Calculated properties

PBE+D3(BJ) run on orthorhombic Al3As2Sb [Imm2] finished: calculated direct gap E_g,dir = 1.093 eV
r2SCAN run on GaAl7P8 [Pm], +2% uniaxial strain along [010], other dimensions held finished: low-frequency dielectric constant = 10
Stillinger-Weber (force field) run on tetragonal Cd6S5Se [P-4m2] (remark: without LO-TO splitting) finished: highest-frequency Γ mode without LO–TO splitting = 381 cm⁻¹
PBE run on trigonal ordered Cd0.5Zn0.5S [P3m1] finished: G_Hill = 22.52 GPa, aggregate Young's modulus Y (VRH) = 59.98 GPa, stiffness matrix element C11 = 87.14 GPa, stiffness matrix element C12 = 44.84 GPa, stiffness matrix element C13 = 39.14 GPa
MACE-MPA-0 (machine-learned potential) run on tetragonal AgGaSeTe [P4mm] finished: enthalpy of formation = 0.1 eV atom⁻¹
LDA run on trigonal Hf2ZrS3Se3 [P3m1], +1.5% biaxial strain in the (0001) plane, other dimensions held finished: calculated direct gap E_g,dir = 0.941 eV
PET-OMAD-S (machine-learned potential) run on trigonal MgZn2N2 [P-3m1] (remark: without LO-TO splitting) finished: highest-frequency Γ mode without LO–TO splitting = 438 cm⁻¹
PBEsol run on monoclinic TaNbO5 [Pm], -1.2% biaxial strain in the (001) plane (remark: without LO-TO splitting) finished: highest-frequency Γ mode without LO–TO splitting = 835 cm⁻¹